| crystal | system | theory | remark | result |
|---|---|---|---|---|
| gas-phase dissociation GeF4(OMe2) → GeF4 + Me2O | - | PBE0-D3(BJ)//ωB97X-D3(BJ) | not checked against measurements | bond dissociation energy at 0 K 0.40 eV |
| B1-phase Al0.83Sc0.17N with Lu occupying 4.17% of cation sites | σ = 0, single SQS configuration, Al38Sc8Lu2N48 | HSE06 on r²SCAN+rVV10 geometries | this method missed its lab check | calculated band gap (counting any defect levels) 3.0 eV |
| gas-phase electron-impact dissociative ionization e + MoSCl → MoS⁺ + Cl + 2e | - | PBE0-D3(BJ)//ωB97X-D3(BJ) | not checked against measurements | thermochemical threshold energy at 0 K 11.81 eV |
| gas-phase conversion of BCl3 to BCl2SiHCl2 via silylation by SiH2Cl2 with release of HCl | - | ωB97M-V//ωB97X-D3(BJ) | not checked against measurements | activation enthalpy at 298 K (from separated reactants, singlet path) 187.7 kJ/mol |